DFT results

crystal & space group & case & method & remark & result \\
\hline
Ag1 Au1 Cd1 Cu1 Sc4 & R3m, #160 & 1 + 1 superlattice & HSE06 hybrid DFT & - & volume 19.8 Å³ per atom \\
Al1 Pd2 Sn1 & P2$_1$/c, #14 & 2 + 2 superlattice & DFT (PBEsol) & - & density of states within about 0.4 eV of the Fermi level 0.282 states/eV per atom; shear modulus (Hill average) 50.69 GPa; Young's modulus (Hill average) 134.7 GPa; Poisson's ratio (Hill average) 0.329; longitudinal speed of sound in a polycrystal 4.771 km/s; transverse speed of sound in a polycrystal 2.410 km/s \\
Au1 Cd2 In2 Rh1 & P4mm, #99 & 3 + 3 superlattice & DFT (PBEsol) & - & formation energy -0.15 eV per atom \\
3R-niobium diselenide & - & - & GFN1-xTB (tight binding) & doubtful: it relaxed to a cell whose proportions differ from the given one's by over 8% & density of states within about 0.4 eV of the Fermi level 1.121 states/eV per atom; shear modulus (Hill average) 12.03 GPa; Young's modulus (Hill average) 33.91 GPa; elastic constant C11 75.96 GPa; elastic constant C12 44.89 GPa; elastic constant C13 41.99 GPa \\